| formula | functional | remark | result |
|---|---|---|---|
| one adsorbed In atom on an Zn(0001) substrate | transition-state theory on r2SCAN+rVV10 | this method missed its lab check on barriers; only a scale, as the barrier is under 3 kT | Γ_hop per path in the easiest direction at 25 °C 4.6e+11 s⁻¹; Γ_hop per path in the easiest direction at 100 °C 5.1e+11 s⁻¹; Γ_hop per path in the easiest direction at 250 °C 5.7e+11 s⁻¹; Γ_hop per path in the easiest direction at 400 °C 6.1e+11 s⁻¹ |
| one adsorbed Co atom on an Pt(100) substrate | transition-state theory on RPBE with r2SCAN+rVV10's prefactor | the same calculation in r2SCAN+rVV10 missed its lab check on barriers | Γ_hop per path in the easiest direction at 25 °C 0.00012 s⁻¹; Γ_hop per path in the easiest direction at 100 °C 0.25 s⁻¹; Γ_hop per path in the easiest direction at 250 °C 1600 s⁻¹; Γ_hop per path in the easiest direction at 400 °C 210000 s⁻¹ |
| a single F adatom on V(110) | transition-state theory on r2SCAN+rVV10 with PBEsol's prefactor | this method missed its lab check on barriers; the slab's magnetism may be an artefact | Γ_hop per path in the easiest direction at 25 °C 1.1e+08 s⁻¹; Γ_hop per path in the easiest direction at 100 °C 9.2e+08 s⁻¹; Γ_hop per path in the easiest direction at 250 °C 1.1e+10 s⁻¹; Γ_hop per path in the easiest direction at 400 °C 4.1e+10 s⁻¹ |
| one adsorbed Ni atom on an Mo(211) substrate | transition-state theory on PBEsol with r2SCAN+rVV10's prefactor | the same calculation in r2SCAN+rVV10 missed its lab check on barriers | Γ_hop per path in the easiest direction at 25 °C 110000 s⁻¹; Γ_hop per path in the easiest direction at 100 °C 3.5e+06 s⁻¹; Γ_hop per path in the easiest direction at 250 °C 1.8e+08 s⁻¹; Γ_hop per path in the easiest direction at 400 °C 1.6e+09 s⁻¹ |
| one adsorbed V atom on an Rh(110) substrate | transition-state theory on r2SCAN+rVV10 with PBEsol's prefactor | this method missed its lab check on barriers; the adatom is metastable, as it's lower once it enters or rearranges the surface; functionals disagree on its spin; the slab's magnetism may be an artefact | Γ_hop per path in the easiest direction at 25 °C 2.1e+10 s⁻¹; Γ_hop per path in the easiest direction at 100 °C 4.9e+10 s⁻¹ |
| one adsorbed Y atom on an Fe(100) substrate | transition-state theory on r2SCAN+rVV10 with RPBE's prefactor | this method missed its lab check on barriers; only a scale, as the barrier is under 3 kT | Γ_hop per path in the easiest direction at 400 °C 1.2e+11 s⁻¹ |
| isolated Mn adatom on monolayer WSe₂ under 1.5% biaxial tensile strain | transition-state theory on PBEsol with r2SCAN+rVV10's prefactor | the same calculation in r2SCAN+rVV10 missed its lab check on barriers; a closer site of lower spin may have been missed | Γ_hop per path in the easiest direction at 25 °C 1.4e+08 s⁻¹; Γ_hop per path in the easiest direction at 100 °C 1.2e+09 s⁻¹; Γ_hop per path in the easiest direction at 250 °C 1.4e+10 s⁻¹; Γ_hop per path in the easiest direction at 400 °C 5.6e+10 s⁻¹ |
| single Co adatom on Ti-substituted Cu(111) (Ti in 1/4 of the top layer) | transition-state theory on RPBE with r2SCAN+rVV10's prefactor | not checked against measurements; the search for paths was incomplete; the adatom is metastable, as it's lower once it enters or rearranges the surface; functionals disagree on its spin; the added element's arrangement is assumed | Γ_hop per path in the easiest direction at 25 °C 110000 s⁻¹; Γ_hop per path in the easiest direction at 100 °C 3.3e+06 s⁻¹; Γ_hop per path in the easiest direction at 250 °C 1.5e+08 s⁻¹; Γ_hop per path in the easiest direction at 400 °C 1.3e+09 s⁻¹ |